{"formula": "Sc3As2Se", "sg": "Immm", "xc": "r²SCAN+rVV10", "density [g/cm³]": 4.97, "energy above competing phases [meV/atom]": -4, "cohesive energy [eV/atom]": 5.32, "states at Fermi level [per eV per atom]": 0.29}
{"formula": "Ti3GaC", "sg": "Pm-3m", "xc": "r2SCAN", "density [g/cm³]": 5.25, "energy above competing phases [meV/atom]": 54, "cohesive energy [eV/atom]": 5.61, "states at Fermi level [per eV per atom]": 0.56}
{"formula": "Pr2Co2Al", "sg": "Immm", "case": "no spin", "xc": "r2SCAN", "density [g/cm³]": 7.05, "states at Fermi level [per eV per atom]": 0.885}
{"formula": "TiTaSbO6", "sg": "Pna21", "xc": "r2SCAN", "density [g/cm³]": 6.38, "energy above competing phases [meV/atom]": 59, "cohesive energy [eV/atom]": 6.22}
{"formula": "Ca2Ge3O8", "sg": "C2/m", "xc": "r²SCAN+rVV10", "density [g/cm³]": 4.72, "energy above competing phases [meV/atom]": 22, "cohesive energy [eV/atom]": 5.46}
{"formula": "Hf2ZrC2", "sg": "C2/m", "xc": "r2SCAN", "density [g/cm³]": 10.33, "energy above competing phases [meV/atom]": 1, "cohesive energy [eV/atom]": 7.68, "states at Fermi level [per eV per atom]": 0.35}
{"formula": "LuPt3B", "sg": "P4mm", "case": "no spin", "xc": "r2SCAN", "density [g/cm³]": 16.53, "cohesive energy [eV/atom]": 6.49, "states at Fermi level [per eV per atom]": 0.163}
{"formula": "bixbyite In2O3", "sg": "Ia-3", "xc": "r²SCAN+rVV10", "density [g/cm³]": 7.10, "energy above competing phases [meV/atom]": -530, "cohesive energy [eV/atom]": 4.68, "measured": "density = 7.14 g/cm³ (cubic Tl2O3 type), cohesive energy = 2152 kJ/mol, or 4.461 eV per atom (cubic, atomization energy at 0 K)"}
{"formula": "Cu2ZnGeTe4", "sg": "I-42m", "xc": "r2SCAN", "density [g/cm³]": 5.92, "energy above competing phases [meV/atom]": 12, "cohesive energy [eV/atom]": 3.01, "states at Fermi level [per eV per atom]": 0.04, "measured": "density = 6.067 g/cm³ (stannite, 300 K, X-ray)"}
{"formula": "BaCa(O2)2", "sg": "P4/mmm", "xc": "r2SCAN", "density [g/cm³]": 4.57, "energy above competing phases [meV/atom]": 170, "cohesive energy [eV/atom]": 4.52}
{"formula": "Hf2CAs", "sg": "P63/mmc", "xc": "PBEsol", "density [g/cm³]": 11.93, "energy above competing phases [meV/atom]": 11, "states at Fermi level [per eV per atom]": 0.62}
{"formula": "HgTl6", "sg": "R-3", "xc": "r²SCAN+rVV10", "density [g/cm³]": 11.93, "energy above competing phases [meV/atom]": 12, "cohesive energy [eV/atom]": 2.12, "states at Fermi level [per eV per atom]": 0.46}
{"formula": "Mg2HfZr2", "sg": "I4/mmm", "xc": "r2SCAN", "density [g/cm³]": 5.99, "energy above competing phases [meV/atom]": -3, "cohesive energy [eV/atom]": 4.26, "states at Fermi level [per eV per atom]": 0.69}
{"formula": "Ho2NiAl8", "sg": "P4/mmm", "xc": "r2SCAN", "density [g/cm³]": 5.17, "energy above competing phases [meV/atom]": 19, "states at Fermi level [per eV per atom]": 0.26}
{"formula": "δ-MoN", "sg": "P63mc", "xc": "r²SCAN+rVV10", "density [g/cm³]": 9.15, "energy above competing phases [meV/atom]": 22, "cohesive energy [eV/atom]": 5.99, "states at Fermi level [per eV per atom]": 0.33, "measured": "MoN (hexagonal): density = 9.2 g/cm³ (298 K)"}
{"formula": "Ti4In2CN", "sg": "P-3m1", "xc": "r2SCAN", "density [g/cm³]": 6.32, "energy above competing phases [meV/atom]": -3, "cohesive energy [eV/atom]": 5.49, "states at Fermi level [per eV per atom]": 0.42}
{"formula": "Mg3Mo2O9", "sg": "P21/m", "xc": "r2SCAN", "density [g/cm³]": 3.28, "energy above competing phases [meV/atom]": 22, "cohesive energy [eV/atom]": 5.54}
{"formula": "Ba3Ni2O7", "sg": "I4/mmm", "xc": "r2SCAN", "density [g/cm³]": 6.58, "cohesive energy [eV/atom]": 4.85, "states at Fermi level [per eV per atom]": 0.669}
{"formula": "Gd2Ru2O7", "sg": "Fd-3m", "xc": "r²SCAN+U", "density [g/cm³]": 7.76, "energy above competing phases [meV/atom]": -49}
{"formula": "Ge4TeSe3", "sg": "P3m1", "xc": "r²SCAN+rVV10", "density [g/cm³]": 5.46, "energy above competing phases [meV/atom]": 14, "cohesive energy [eV/atom]": 3.54, "states at Fermi level [per eV per atom]": 0.04}
{"formula": "V4Al5", "sg": "Fmmm", "xc": "r2SCAN", "density [g/cm³]": 4.27, "cohesive energy [eV/atom]": 4.32, "states at Fermi level [per eV per atom]": 0.51}
{"formula": "CsSmZnTe3", "sg": "Cmcm", "xc": "r²SCAN+rVV10", "density [g/cm³]": 5.56, "energy above competing phases [meV/atom]": -14, "measured": "density = 5.575 g/cm³ (orthorhombic, 153 K, calculated from X-ray cell)"}
{"formula": "RuCuGe24Si32P6", "sg": "P1", "xc": "r2SCAN", "density [g/cm³]": 3.75, "energy above competing phases [meV/atom]": 99, "cohesive energy [eV/atom]": 4.24, "states at Fermi level [per eV per atom]": 0.16}
{"formula": "Ca8La8Mn7Fe8TiO48", "sg": "P1", "xc": "r²SCAN+U", "density [g/cm³]": 5.62, "energy above competing phases [meV/atom]": 2}